Calculated properties

orthorhombic ordered U2Zr0.5Ti0.5 (#47) by r²SCAN → mean atomic volume 19.5 A^3/atom